With HISS, we obtain for B on Si's site near the interface of nitrided SiO2 on the polar faces of 4H-SiC (3.7 Å deep on the 4H-SiC side of interface 1, nitrided SiO$_2$/Si-face 4H-SiC(0001)) (remark: one site in one model; the same calculation in HSE06 missed its lab check) a defect level (0/-1) above E$_V$ of 4H-SiC of 1.45 eV.